First-principles data

Ac2PtAs (actinium platinum arsenide) (R-3m, rhombohedral)
functional: r²SCAN
crystallographic density Dx: 9.50 g/cm3
energy relative to competing phases: 112 meV atom⁻¹
cohesion energy: 5.31 eV per atom
density of states at the Fermi level: 0.68 per eV per atom

Zr3Si5 (P-62m)
functional: r²SCAN
crystallographic density Dx: 5.15 g/cm3
cohesion energy: 5.64 eV per atom
density of states at the Fermi level: 0.55 per eV per atom

sodium thioarsenate (P-421c, tetragonal)
functional: r²SCAN
crystallographic density Dx: 2.56 g/cm3
cohesion energy: 3.17 eV per atom

Rb2AgRhCl6 (rubidium silver rhodium chloride) (P-3m1, trigonal)
functional: r²SCAN+rVV10
crystallographic density Dx: 3.70 g/cm3
energy relative to competing phases: 14 meV atom⁻¹
cohesion energy: 3.31 eV per atom